In1 Rh2 Zn1 in P4/mmm was studied in HSE03, where its calculated bandgap energy equals 0.00 eV.

CoZrF6 in R-3 was studied in HISS, where its calculated bandgap energy equals 6.40 eV.

Within DFT-HSE06, In2 N1 Sb1 in R3m is found to have a calculated bandgap energy of 0.00 eV.

RbKLi2Se2 in P4mm was studied in DD-RSH-CAM, where its calculated bandgap energy equals 4.37 eV.

Within MGGAC, ZrAl3-type Pd$_3$In in I4/mmm (+1% uniaxial strain parallel to [001]) is found to have a calculated bandgap energy of 0.00 eV.

Within r2SCAN+D3(BJ), Sc2B in P-3m1 (on the lattice of Sc2C) is found to have a calculated bandgap energy of 0.00 eV.

N4 Y3 Zr1 in Cmmm was studied in rev-vdW-DF2, where its calculated bandgap energy equals 0.00 eV.

1T-CaI$_2$ was studied in HSE06+D3, where its calculated bandgap energy equals 4.75 eV. Measurements on it find a band gap of 6.0 eV.